Computed values

- orthorhombic MgZr2N3 (Pnma, #62): DFT (r2SCAN) N(E_F) 0.16 per eV per atom
- Ti5Sb3P (P63/mcm): DFT (r2SCAN) N(E_F) 0.70 per eV per atom
- hexagonal Ti6GaSn2 (P-62m, #189): DFT (r2SCAN) N(E_F) 0.70 per eV per atom
- trigonal Ba2Sn6Bi (P-3m1, #164): DFT (r2SCAN) N(E_F) 0.48 per eV per atom
- hexagonal FeNiP (P-62m, #189): DFT (r2SCAN) N(E_F) 0.49 per eV per atom
- hexagonal Y3Mg3CuZn2 (P-62m, #189): DFT (r2SCAN) N(E_F) 0.79 per eV per atom
- monoclinic Y3FeTe (P21/m, #11): r2SCAN+rVV10 N(E_F) 0.72 per eV per atom
- hexagonal MgAuZn (P-62m, #189): DFT (r2SCAN) N(E_F) 0.23 per eV per atom
- orthorhombic Ti6Zn5Sn (Cmmm, #65): DFT (r2SCAN) N(E_F) 0.38 per eV per atom
- tetragonal CaAu2Zn9 (I41/amd, #141): DFT (r2SCAN) N(E_F) 0.30 per eV per atom
- rhombohedral BaIrAl2 (R3m, #160): DFT (r2SCAN) N(E_F) 0.42 per eV per atom
- tetragonal Sc2AgAl9 (P4/mmm, #123): DFT (r2SCAN) N(E_F) 0.33 per eV per atom
- orthorhombic Nb14RhZn (Cmmm, #65): DFT (r2SCAN) N(E_F) 0.85 per eV per atom
- orthorhombic LaPtZn (Pnma, #62): DFT (r2SCAN) N(E_F) 0.67 per eV per atom
- Ti2MnCo5B2 (P4/mbm): DFT (r2SCAN) N(E_F) 0.32 per eV per atom
- orthorhombic LaCrB4 (Pbam, #55): DFT (r2SCAN) N(E_F) 0.051 per eV per atom
- orthorhombic Sc4PtZn3 (Pmmm, #47): DFT (r2SCAN) N(E_F) 0.57 per eV per atom
- tetragonal CaGaSi (I41md, #109): DFT (r2SCAN) N(E_F) 0.35 per eV per atom
- rhombohedral AgZr4Se8 (R-3m, #166): r2SCAN+rVV10 N(E_F) 0.38 per eV per atom
- cubic Y3Ni6Ge2 (Im-3m, #229): DFT (r2SCAN) N(E_F) 0.30 per eV per atom
- cubic PtBiSb (P213, #198): DFT (r2SCAN) N(E_F) 0.18 per eV per atom
- orthorhombic CaAuZn3 (Cmcm, #63): DFT (r2SCAN) N(E_F) 0.43 per eV per atom
- orthorhombic Fe3Co3Ge2 (Pmmm, #47): DFT (r2SCAN) N(E_F) 0.30 per eV per atom
- monoclinic TiNi2Pt8 (C2/m, #12): DFT (r2SCAN) N(E_F) 0.90 per eV per atom